## bare bixbyite Y2O3(111), recoil ejection of O from the surface, kick 25° from the outward normal at a random open azimuth to the O atom, which has 3 O-Y bonds to the surface and is outermost, 1.94 nm² cell at 0 K, one trajectory after a recoil of 12.43 eV
r2SCAN molecular dynamics results
magnetic moment within the O's atomic spheres (at 5.22 fs): 0.00 μB
magnetic moment within the O's atomic spheres (at 10.07 fs): 0.00 μB
magnetic moment within the O's atomic spheres (at 15.52 fs): 0.42 μB
magnetic moment within the O's atomic spheres (at 22.82 fs): 0.75 μB
magnetic moment within the O's atomic spheres (at 30.88 fs): 0.93 μB
magnetic moment within the O's atomic spheres (at 40.75 fs): 1.00 μB